DFT results

When the (100) surface of InBi (P4/nmm) (14.9 Å film) is calculated with MS2, the electronic DOS in a window of about ±0.2 eV centered on the Fermi energy is 0.424 states/eV per atom.

When the Mn(Ti) defect in rhombohedral TiBr3 (titanium bromide) (R-3) (doped with 12.5% manganese) is calculated with rev-vdW-DF2, the total magnetization of the cell is 11 Bohr magnetons and the maximum atom-resolved spin moment is 4.287 Bohr magnetons.

When the V(Si)^{×} defect (site 3 of 3) in monoclinic ordered Ge0.8125Si0.1875 (Cm) (supercell size: 32 atoms, chemical potential limit: Ge-rich) is calculated with revPBE (remark: doubtful: it includes the strain energy of another functional's geometry), the defect formation enthalpy ΔH_f is 1.98 eV.

When the N(O) defect (site 2 of 3) in orthorhombic O8 Si3 Ti1 (Immm) (1 in every 24 substituted) is calculated with GGA-PBEsol, the length of lattice vector a is 5.524 Å, the b-axis lattice constant is 6.032 Å, the c is 6.164 Å, the mean dopant–neighbour distance over the 3 closest atoms is 1.858 Å and the volume change per atom is 0.697 %.

We ran r²SCAN on the V(Mg)^{×} defect (site 6 of 8) in trigonal MgS (magnesium sulfide) (P3m1) (simulation box of 64 atoms) and found that its avg. 1NN radial relaxation around the defect (+ outward, − inward) is 0.220 Å and its maximum host-atom displacement is 0.322 Å.

When the (001) surface of Mg2Zn (C2/c) (12.5 Å film) is calculated with GGA-PBE, the E_vac − E_F is 3.82 eV.

When the N(i)^{×} defect in monoclinic Ni-Al compound NiAl7 (C2/m) (32-atom supercell, referenced to the pure elements) is calculated with r²SCAN (remark: doubtful: it includes the strain energy of another functional's geometry), the defect formation enthalpy ΔH_f is -0.28 eV.

When Sn substituting for Mg in Li2Mg (Cmcm) (1 in 12) is calculated with GGA-PBE, the energy of substitution is -1.41 eV.

When a (100) slab of GdFeO3-type BaZrS3 (film thickness 10.8 Å) is calculated with HSE, the ionization potential (IP) is 6.34 eV.

We ran rVV10 on a sheet of TiSTe (P3m1) (2 layers) and found that its ⟨d_NN⟩ is 2.559 Å, its out-of-plane distance between the outermost atoms is 9.462 Å and its mean spacing of neighbouring layers is 6.335 Å.

When Ti2Cu (I4/mmm) is calculated with GGA-PBEsol, the electronic DOS in a window of about ±0.2 eV centered on the Fermi energy is 0.592 states/eV per atom and the average Fermi velocity is 3.296 10⁵ m/s.

When Ta2O5 (Pbam) is calculated with HSE06@PBE, the calculated VBM–CBM gap is 4.77 eV. Experiment gives Ta2O5 (phase not stated) a band gap of 4.0 eV (approximate).